First-principles data

We ran r2SCAN on wurtzite AlN with Mg on 4.17% of the cation sites and Ge on 4.17% of the cation sites (stress-free, one quasi-random Al44Mg2Ge2N48 cell, uniform polarization reversal through the layered hexagonal structure) (remark: not checked against measurements) and found that its switching barrier is 242.7 meV per formula unit, its energy of the reversed state relative to the start, with the dopants left in place is 1.4 meV per formula unit and its spontaneous polarization (half the charge switched along c) is 134.2 μC/cm².

We ran HSE06 on N replacing O, plus added H, near the interface of an amorphous SiO2 layer on amorphous InGaZnO4 (3.0 Å into the amorphous InGaZnO4 from interface 1) (remark: one site in one model; one charge is only metastable; the glass itself may hold the carrier; the passivant doesn't stay bonded at the defect; includes a wider rearrangement of the stack; an unsure charge correction; its depth differs with its charge; this method missed its lab check) and found that its transition level above valence band of amorphous InGaZnO4 (+5/+4) is 3.05 eV and its transition level above valence band of amorphous InGaZnO4 (+4/+3) is 3.03 eV.

When the solution-phase reaction H2O + Cd(OH)(SeH)(H2O)2 → Cd(OH)2(H2O)2 + SeH2 (solvent: water) (undissociated molecules at 1 mol/L in pure water, no explicit solvent) is calculated with r²SCAN-D4/SMD//B3LYP-D4 (remark: checked against only a few measurements), the Gibbs energy of reaction at 25 °C is 85.1 kJ/mol.

When the aqueous Si-Si bond oxidation reaction SiH2(SiH3)-SiH3 + H2O2 (cluster model of silicon) (6 further explicit waters, etchant at 1 mol/L, multistep oxidation) is calculated with ωB97M-V/C-PCM//B3LYP-D4 (remark: this method missed its lab check), the Gibbs energy of the reactant complex relative to the separated reactants (25 °C) is 37.2 kJ/mol, the Gibbs energy of the first transition state relative to the separated reactants (Si-O forms, 25 °C) is 101.5 kJ/mol, the Gibbs energy of the intermediate relative to the separated reactants (with the bond whole, 25 °C) is 100.0 kJ/mol, the Gibbs energy of the second transition state relative to the separated reactants (Si-O forms, Si-Si breaks, O-O breaks and H transfer, 25 °C) is 133.5 kJ/mol and the Gibbs energy of the product complex relative to the separated reactants (25 °C) is -463.9 kJ/mol.

We ran r²SCAN with semicore states on an O atom (bonded to 3 Ga at 1.85 to 2.10 Å) (the higher in coupling of 2 such) in amorphous oxide of In and Ga in the atomic ratio 1:5 (defect-free, quenched sample 6) (remark: such values missed their lab check; a learned potential made the glass) and found that its quadrupole coupling C_Q of ¹⁷O is 4.43 MHz.

When a Zn atom (bonded to 4 O; 3.53 Å from the defect) at an O vacancy (charge 0; the missing O was bonded to 1 Ga and 3 Zn; nearest metals Ga at 1.6 Å, Zn at 1.7 Å, Zn at 2.6 Å, Zn at 2.8 Å and Ga at 3.2 Å) in amorphous Ga-Zn oxide (Ga:Zn = 1:5) is calculated with r2SCAN (remark: not checked against measurements; a learned potential made the glass; with the core hole its sign may differ), the initial-state Zn 1s binding-energy shift (relative to its element's mean in the defect-free film) is 0.17 eV and the initial-state Zn 1s binding-energy shift (relative to the same atom without the defect) is 0.26 eV.

We ran r²SCAN+rVV10 on the band of the antisymmetric Ga-N stretch of NH bonded to three Ga (11 modes per cell) on GaN(10-10), with one F on each top Ga and one H on each top N (1.0 nm² cell) (remark: less sure, as it couples to atoms that were held) and found that its harmonic wavenumber of the band's lowest mode is 564 cm-1 and its harmonic wavenumber of the band's highest mode is 620 cm-1.

We ran optB88-vdW//rev-vdW-DF2 on Sc(Me-amd)Cp2 adsorbed on Al/Sc-terminated Al3Sc(111) precovered with 6.9 CH3 per nm² (2.03 nm² cell, Me-amd: N,N'-dimethylacetamidinate) (remark: the same calculation in rev-vdW-DF2 missed its lab check on clean surfaces; it binds differently on the clean surface) and found that its change in adsorption energy from the clean surface (positive if weaker) is 0.38 eV.

We ran PBEsol ΔSCF on r²SCAN geometries on carbon incorporated on the boron sublattice complexed with a nitrogen vacancy in h-BN (at the measured lattice, charge 0, atom: N with 1 C at 1.38 Å and 2 B at 1.46 to 1.47 Å, 1.4 Å from the defect) (remark: such values missed their lab check) and found that its core-level N 1s binding-energy shift (relative to the perfect crystal) is 0.72 eV.

We ran r2SCAN on an O atom (bonded to 1 In, 1 Ga and 1 Zn; 3.89 Å from the defect) at an O vacancy (charge 0; the missing O was bonded to 2 In and 2 Ga; nearest metals In at 1.9 Å, Ga at 2.1 Å, Ga at 2.2 Å, In at 2.4 Å and Zn at 2.9 Å) in amorphous mixed oxide of indium, gallium and zinc in the atomic proportions 2:1:2 (remark: such values missed their lab check; a learned potential made the glass; it may ionize in a larger cell) and found that its quadrupole coupling C_Q of ¹⁷O is 5.74 MHz and its field-gradient asymmetry η is 0.41.

We ran optB88-vdW//rev-vdW-DF2 on the reaction Rh(EtCp)(chd)* → Rh(EtCp)* + chd* on Rh(211) (chd: 1,3-cyclohexadiene) (remark: the same calculation in rev-vdW-DF2 missed its lab check; an adsorbate's ring lies on the surface, and has nearly left its metal; DFT didn't follow the whole path) and found that its activation barrier from the adsorbed reactant is 0.06 eV.

We ran LDA on polar orthorhombic (Pca21) Hf0.75Zr0.25O2 with Mg on 6.25% of the cation sites and compensating vacancies on 3.12% of the O sites (stress-free, one quasi-random Hf23Zr7Mg2O62 cell) (remark: not checked against measurements) and found that its lattice constant a is 5.161 Å, its lattice constant b is 4.991 Å and its lattice constant c is 5.022 Å.